CoMoTi$_{2}$ [Fm$\bar{3}$m, no. 225] | PET-OMat-S (machine-learned potential) | E$_{f}$: -0.3 eV per atom
HfO$_{8}$Zr$_{3}$ [R$\bar{3}$m, no. 166] | MACE-MPA-0 (machine-learned potential) | E$_{f}$: -3.5 eV per atom
Cu$_{4}$RhSc$_{5}$ [P4/mmm, no. 123] | PBEsol | E$_{f}$: -0.4 eV per atom
Ag$_{8}$HfZr [C2/m, no. 12] | LDA (remark: doubtful: it includes the strain energy of another functional's geometry) | E$_{f}$: 0.0 eV per atom
GaMn$_{3}$ [Fm$\bar{3}$m, no. 225] | BEEF-vdW (remark: not the ground state; doubtful) | E$_{f}$: 0.0 eV per atom
S$_{4}$Se$_{6}$Zr$_{5}$ [P3m1, no. 156] | MS0 (remark: doubtful: it includes the strain energy of another functional's geometry) | E$_{f}$: -1.5 eV per atom
N$_{2}$OScTa [P4mm, no. 99] | LDA | E$_{f}$: -2.1 eV per atom
Hf$_{7}$Ni$_{6}$ [R$\bar{3}$m, no. 166] | optPBE-vdW | E$_{f}$: -0.4 eV per atom
Ba2Ag4Sn3Pb [P-4m2] | GAM | E$_{f}$: -0.1 eV per atom
K$_{4}$NiPdTe$_{4}$ [C2/m, no. 12] | MACE-MPA-0 (machine-learned potential) | E$_{f}$: -0.8 eV per atom
Cd$_{2}$PtY$_{3}$ [P$\bar{3}$m1, no. 164] | AM05 (remark: doubtful: it includes the strain energy of another functional's geometry) | E$_{f}$: -0.6 eV per atom
Cd$_{6}$SSe$_{2}$Te$_{3}$ [Pmm2, no. 25] | PET-OMAD-S (machine-learned potential) | E$_{f}$: -0.5 eV per atom
Hf$_{4}$Se$_{6}$Te$_{4}$W [P3m1, no. 156] | OFR2 (remark: doubtful: it includes the strain energy of another functional's geometry) | E$_{f}$: -1.0 eV per atom
AlInNSb [P3m1, no. 156] | PBEsol | E$_{f}$: -0.2 eV per atom
TiMnSe8 [P422] | r2SCAN | E$_{f}$: -0.3 eV per atom
Al$_{6}$GaP$_{6}$Sb [R3m, no. 160] | PET-OMAD-S (machine-learned potential) | E$_{f}$: -0.4 eV per atom
Ti2ZrSe2Te4 [P3m1] | PBEsol (remark: doubtful: it includes the strain energy of another functional's geometry) | E$_{f}$: -0.8 eV per atom
C$_{4}$Cl$_{3}$CoO$_{4}$Sn [R3, no. 146] | r2SCAN+D3(BJ) | E$_{f}$: -0.9 eV per atom
Ba6HfZr3O14 [Amm2] | r2SCAN-L (remark: doubtful: it includes the strain energy of another functional's geometry) | E$_{f}$: -3.4 eV per atom
CdSeTeZn [R3m, no. 160] | PBEsol+D3(BJ) | E$_{f}$: -0.3 eV per atom
magnesium titanium trioxide perovskite [Pnma, no. 62] | MACE-MPA-0 (machine-learned potential) | E$_{f}$: -3.0 eV per atom [lab value: MgTiO3 (R-3): formation enthalpy = -1576.2 kJ/mol]
FMg$_{6}$NSiSn [F$\bar{4}$3m, no. 216] | vdW-DF3-opt1 | E$_{f}$: -0.8 eV per atom
Cu2ZnSiS3Te [P1] | r2SCAN (remark: doubtful: it includes the strain energy of another functional's geometry) | E$_{f}$: -0.5 eV per atom
FeSbSc [P6$_{3}$mc, no. 186], spins ferromagnetic | RPA@PBEsol (remark: doubtful: it includes the strain energy of another functional's geometry) | E$_{f}$: -0.5 eV per atom